Calculated properties

| compound | symmetry | theory | E_above_hull [meV/atom] | E_coh [eV per atom] | ρ [g/cm³] | ΔHf (incl. SOC) [eV per atom] |
|---|---|---|---|---|---|---|
| AsCa₂I | No. 166 | r2SCAN+rVV10 | 0.0 | 3.89 | 3.85 | -1.645 |